Calculated properties

Within PET-OMat-S (machine-learned potential), Na₂CuNbS₄ in I4̄2m is found to have an elastic constant C44 of 2.32 GPa and a Poisson's ratio (Hill average) of 0.414.